GeO2 with an amorphous structure, reaction Ge-O + H2 → Ge-H + H-O of one molecule with one Ge-O bond, one site picked for a low TS, d(Ge–O) = 1.77 Å, CN(attacked Ge) = 4 O, CN(leaving O) = 2 Ge, θ(Ge–O–Ge) = 116°, pre-reactive complex
functional: r2SCAN+rVV10
remark: a learned potential made the glass
d(Ge–O) between the attacked and leaving atoms: 1.77 Å
distance between the attacked Ge and the attacking H of the molecule: 3.28 Å
interatomic distance between the reacting molecule's attacking H and the migrating H: 0.75 Å
distance between the leaving-group oxygen and the transferring hydrogen: 3.05 Å